| compound | symmetry | functional | result |
|---|---|---|---|
| Ag3OsBr8 | C222 | r2SCAN+rVV10 | energy of formation -0.3 eV/atom |
| triclinic NaCuCl₃ | P1̄ | r2SCAN+rVV10 shifted to the HSE06 gap | refractive index at 589 nm (at 39° from a) 1.65; refractive index at 589 nm (at 28° from b) 1.90; refractive index at 589 nm (at 24° from c) 2.05 |
| orthorhombic KNa₂NpO₄ | Fmmm | r2SCAN | nearest neighbours (Np–O) 1.97 Å; nearest neighbours (Na–O) 2.38 Å; nearest neighbours (K–O) 2.57 Å |
| orthorhombic TiMoGe | Pmmn | r2SCAN | resistivity times mean free path along worst axis 33.5 ×10⁻¹⁶ Ω m² |
| monoclinic Sr₃ZrV₂O₉ | C2 | HSE06 | calculated band gap 2.2 eV |
| CsAsO3 | P21/c | r2SCAN | mean Bader charge (Cs) 0.91 e; mean Bader charge (As) 2.75 e; mean Bader charge (O) -1.22 e |
| tetragonal Ni₂RuInC | P4/mmm | r2SCAN | volume 12 Å³/atom |
| hexagonal Y₃RhAg₂In₃ | P6̄2m | r2SCAN | shear modulus 34.1 GPa; Young's modulus 90.4 GPa; Poisson ratio 0.32; density 7.63 g/cm³; hydrostatic bulk modulus 84.9 GPa; universal anisotropy index 0.99 |
| Hf3Cu2Zn4 | C2/m | r2SCAN | calculated band gap with spin-orbit coupling 0.00 eV |
| orthorhombic Ca₃Zn₄Ga₄ | Immm | r2SCAN | interband ε2 (3 eV) 11; interband ε2 (5 eV) 5.9 |
| tetragonal Rb₂EuF₄ | I4/mmm | HSE06 | calculated least direct gap 1.10 eV |
| C6H6N4S2 | P21/c | r2SCAN+rVV10 | mean Bader charge (C) 0.43 e; mean Bader charge (H) 0.35 e; mean Bader charge (N) -1.29 e; mean Bader charge (S) 0.23 e |
| monoclinic EuHAsO₄ | P2/c | r2SCAN | electrons per atom (filled shells, Eu 5d) 0.7; band centre from the Fermi level (filled shells, Eu 5d) -6.89 eV; electrons per atom (filled shells, Eu 4f) 6.8; band centre from the Fermi level (filled shells, Eu 4f) -0.09 eV; electrons per atom (filled shells, H 1s) 0.3; band centre from the Fermi level (filled shells, H 1s) -10.53 eV |
| monoclinic Ca₈Ir₂Pt | Cm | r2SCAN | nearest neighbours (Ca–Ir) 2.83 Å; nearest neighbours (Ca–Pt) 2.99 Å |
| Ba2BiS3 | Immm | r2SCAN+rVV10 | colour CIELAB (L*) 60; colour CIELAB (a*) -6; colour CIELAB (b*) 9; colour CIELAB (C*) 11 |
| orthorhombic Cs₂MgInSb₂ | Ibam | r2SCAN+rVV10 | states at Fermi level with spin-orbit coupling 0.13 per eV per atom |